## amorphous InGaZnO₄ cooled from the melt at 3 K/ps, O atom (bonded to 2 In and 2 Ga; to 1 In and 2 Ga without the defect; 3.20 Å from the defect) at an O vacancy (charge +2; the missing O was bonded to 1 In, 1 Ga and 1 Zn; nearest metals Ga at 2.2 Å, In at 2.3 Å, Zn at 2.3 Å, Zn at 2.7 Å and Zn at 3.2 Å)
HSE06 on r2SCAN geometries results
remark: such values missed their lab check; a learned potential made the glass; the sign means little, as η is near 1
nuclear quadrupole coupling constant C_Q of ¹⁷O: 2.84 MHz